- amorphous Si$_{3}$N$_{4}$ surface with 4.3 NH$_{2}$ and 4.3 NH groups per nm² after WCl$_{5}$ reacts with N-H* to form N-WCl$_{4}$* and release HCl, reaction WCl4* + H2 → WHCl3* + HCl, supercell area 1.16 nm², p$_{gas}$ = 10 Pa: transition-state theory on ωB97M-V//r2SCAN+rVV10 (remark: not checked against measurements; its edge-sharing tetrahedra may be unusually reactive; one patch of a glass that a learned potential made; the slab has a lower form) log₁₀ of the net reaction rate per surface site (s⁻¹) at 150 °C, side reactions ignored -13.7, log₁₀ of the net reaction rate per surface site (s⁻¹) at 250 °C, side reactions ignored -10.6, log₁₀ of the net reaction rate per surface site (s⁻¹) at 350 °C, side reactions ignored -8.5, log₁₀ of the net reaction rate per surface site (s⁻¹) at 450 °C, side reactions ignored -7.0
- clean Si(001)-2×1, with one Ge atom in the nearest like top site that isn't bonded to the site, reaction SiH3CH3(g) → SiH2CH3* + H* (dissociative adsorption) at the two atoms of one dimer (bare Si and bare Si), 2.36 nm² cell: rev-vdW-DF2//r2SCAN+rVV10 (remark: not checked against measurements) E$_{ads}$ before reaction (negative = bound) -0.59 eV, E$_{rxn}$ (product vs. separated reactants) -2.10 eV
- substitutional defect Ge_Te in an unsupported 2H-MoTe$_{2}$ sheet one monolayer thick: r2SCAN+rVV10 + SOC (remark: such values missed their lab check) acceptor ionization energy (0/-1) 0.90 eV, (0/-1) charge transition level below the CBM 0.14 eV, Fermi-level position of the 0/-1 charge-state transition, with the vacuum level as zero -4.04 eV, (-1/-2) charge transition level above the VBM 1.55 eV, (-1/-2) charge transition level below the CBM -0.51 eV, Fermi-level position of the -1/-2 charge-state transition, with the vacuum level as zero -3.40 eV
- ZrO$_{2}$:La (Pca2₁, La on 12.5% of cation sites, 3.12% of O sites vacant for charge balance), dopants filling adjacent (010) cation planes in turn, Zr$_{28}$La$_{4}$O$_{62}$ supercell, cell shape and volume relaxed to zero stress: DFT (LDA) (remark: not checked against measurements) unit-cell parameter a 5.232 angstrom, b lattice parameter 5.103 angstrom, unit-cell edge c 5.108 angstrom
- InGaZnO$_{4}$ (amorphous, low density, 5.24 g/cm³), O atom (bonded to 2 In and 1 Ga; 3.03 Å from the defect) at interstitial H (charge -1; as a hydroxyl; nearest metals Zn at 2.4 Å, Ga at 2.6 Å, In at 2.6 Å, In at 2.7 Å and Ga at 2.9 Å): DFT (r2SCAN) (remark: such values missed their lab check; a learned potential made the glass; metals trap two of the electrons, and in HSE06 such forms are almost never as stable as charge +1) ¹⁷O quadrupolar coupling constant C_Q 4.41 MHz, EFG tensor asymmetry 0.32
- amorphous In-Ga-Zn oxide (In:Ga:Zn = 4:2:3), In atom (bonded to 6 O; 2.51 Å from the defect) at interstitial H (charge -1; as a hydroxyl; nearest metals In at 2.3 Å, In at 2.5 Å, Zn at 2.5 Å, In at 2.6 Å and In at 2.8 Å): DFT (r2SCAN) (remark: such values missed their lab check, which had only other elements; a learned potential made the glass; metals trap two of the electrons, and in HSE06 such forms are almost never as stable as charge +1; the sign means little, as η is near 1) ¹¹⁵In nuclear quadrupole coupling constant (C_Q) 280 MHz, EFG tensor asymmetry 0.98
- (2×1) Si(001) with H termination everywhere else, band of the Ge-H stretch of GeH bonded to Cl and two Si (one mode per cell) at the reacting site before the step Cl* + H* → HCl(g) (with one atom from each of two neighbouring top atoms that aren't dimerised (GeH-Cl and GeH-H); each site atom also has an outer H), cell covering 2.4 square nanometres: r2SCAN+rVV10 ⟨d⟩ of the stretching bonds 1.543 angstrom, k$_{∥}$ (Cartesian, interatomic, along the bond) 14.6 eV/Å²
- Ge-alloyed polar Pca2₁ Hf$_{0.5}$Zr$_{0.5}$O$_{2}$ with Ge on 6.25% of cation sites, (001)-oriented film, ε = -1% (biaxial), one Hf$_{15}$Zr$_{15}$Ge$_{2}$O$_{64}$ special quasirandom structure, monodomain, x1 along the long cell axis, x3 along P referenced to fluorite: DFT (LDA) (remark: not checked against measurements) piezoelectric tensor component e$_{33}$ -1.52 C m⁻², piezoelectric tensor component e$_{31}$ -1.43 C m⁻², piezoelectric tensor component e$_{32}$ -1.74 C m⁻², piezoelectric tensor component e$_{15}$ -0.18 C m⁻², piezoelectric tensor component e$_{24}$ 0.88 C m⁻²
- Ge dangling bond with mixed back-bonding (two Si, one Ge) near SiO$_{2}$-covered relaxed Si$_{0.25}$Ge$_{0.75}$(001), 0.9 Å into the Si0.25Ge0.75 from interface 1, total charge +1, reaction: Ge-H + H in a bond of the channel → bare Ge + H2: hybrid DFT (HSE06) (remark: one path at one site in one model; this method missed its lab check) barrier for the forward reaction 1.11 eV, barrier height for the reverse reaction 0.44 eV, reaction energy (negative = exothermic) 0.67 eV
- hydrogen interstitial (H_i) in a-In-Ga-Zn-O with In:Ga:Zn = 3:1:1, model 6 (168 atoms/cell): HISS + transition-state theory with r2SCAN prefactors (remark: a learned potential made the glass; the activation energy is too high, to judge by measurements) Arrhenius E$_{a}$ of defect diffusivity D, charge +1, 100–400 °C 1.38 eV, common logarithm of the pre-exponential diffusion constant D₀ in cm² s⁻¹, charge state +1, 100 to 400 °C -1.9
- the gas-phase dissociative electron attachment e⁻ + SiCp → Si + Cp⁻: r2SCAN-D4//ωB97X-D3(BJ) (remark: not checked against measurements) thermochemical threshold at 0 K 1.37 eV
- clean NiSi(010) (Pnma setting, b the shortest axis), Cl atom (in Cl3Ti; bonded to Ti, and to Si of the surface; one of 2 alike) of reacted TiCl4 (split into Cl3Ti (on Ni and Si) and Cl (on Si)), 0.89 nm⁻² coverage: RPBE ΔSCF on r2SCAN+rVV10 geometries (remark: not checked against measurements; the thin slab distorts; the surface is metastable, as it has a lower form; other products may be lower) Cl 2p3/2 binding energy plus the adsorbate-free surface's work function minus the 2p3/2 binding energy of Cl bonded to Ti in gaseous TiCl$_{4}$ -2.47 eV